ThAsI in R-3m by r²SCAN+D4 (remark: the crystal is unstable) => reaction energy for release of solid iodine 0.87 eV per I atom
AcTeI in P21/c by r²SCAN+D4 (remark: the crystal is unstable) => reaction energy for release of solid iodine 1.98 eV per I atom
K2MgSbI in P4/nmm by optB86b-vdW (remark: the crystal is unstable) => reaction energy for release of solid iodine 2.97 eV per I atom
Cs2TiI6 in Fm-3m by rev-vdW-DF2 => reaction energy for release of solid iodine 0.80 eV per I atom
ordered TeI0.5Br0.5 in C2/m by r²SCAN+D4 (remark: the crystal is unstable) => reaction energy for release of solid iodine 0.13 eV per I atom
CaThI4 in P3m1 by r²SCAN+rVV10 (remark: the crystal is unstable) => reaction energy for release of solid iodine 1.74 eV per I atom
NiSe2I2Br4 in P-1 by r²SCAN+rVV10 (remark: the crystal is unstable) => reaction energy for release of solid iodine -0.45 eV per I atom
Cs2Ta3I9 (cesium tantalum iodide) in C2/m by rev-vdW-DF2 (remark: the crystal is unstable) => reaction energy for release of solid iodine 0.62 eV per I atom
Ca2YI6 (calcium yttrium iodide) in P2/m by r²SCAN+rVV10 (remark: the crystal is unstable) => reaction energy for release of solid iodine 2.09 eV per I atom
LaTeI in P21/c by r²SCAN+D4 (remark: the crystal is unstable) => reaction energy for release of solid iodine 1.76 eV per I atom
Ta3I4Cl3 in Pa-3 by rev-vdW-DF2 => reaction energy for release of solid iodine 0.63 eV per I atom
ZrIBr in Pmma by r²SCAN+D4 (remark: the crystal is unstable) => reaction energy for release of solid iodine 1.41 eV per I atom
SbSeI in Pnma by optB86b-vdW => reaction energy for release of solid iodine 0.55 eV per I atom
Cs2CaScI6 (cesium calcium scandium iodide) in P63/mmc by r²SCAN+rVV10 (remark: the crystal is unstable) => reaction energy for release of solid iodine 1.87 eV per I atom
Y6OsI10 in P-1 by r²SCAN+rVV10 => reaction energy for release of solid iodine 1.96 eV per I atom, mass fraction released as I in the first step 2.1 %
InSn2I5 (indium tin iodide) in I4/mcm by r²SCAN+rVV10 => reaction energy for release of solid iodine 0.76 eV per I atom, mass fraction released as I in the first step 51.4 %